Simulation summary

| Crystal | Case | Method | Remark | Result |
|---|---|---|---|---|
| a-InGaZnO4 model prepared by cooling at 270 K/ps | H atom (neighbours Zn at 1.75 Å (which has 3 O), In at 1.88 Å (4 O); nearest O at 2.65 and 2.68 Å) at an O vacancy holding one H (charge 0; as H on metal; the missing O was bonded to 2 In and 1 Zn; nearest metals In at 2.0 Å, Zn at 2.1 Å, In at 2.6 Å, Ga at 3.2 Å and Ga at 3.3 Å) | DFT-r2SCAN | a learned potential made the glass; it may ionize in a larger cell; this form is never the stable one in HSE06 | s contribution to the local spin moment in the PAW sphere 0.003 electrons |
| amorphous multicomponent oxide with In, Ga and Zn cations in a mole ratio of 1:4:1 | Ga atom (neighbours O at 1.83, 1.87, 1.88 and 1.90 Å; nearest metal In at 3.11 Å; 6.9 Å from the defect) at an O vacancy holding one H (charge 0; as H on metal; the missing O was bonded to 1 In and 2 Ga; nearest metals Ga at 1.7 Å, Ga at 2.1 Å, In at 3.0 Å, Ga at 3.2 Å and Ga at 3.3 Å) | HSE06 on r2SCAN geometries | a learned potential made the glass; it may ionize in a larger cell; this form is never the stable one in HSE06 | s contribution to the local spin moment in the PAW sphere 0.005 electrons; on-site p spin magnetisation within the PAW radius 0.003 electrons; spin-up minus spin-down d occupation in the atom's PAW sphere 0.001 electrons |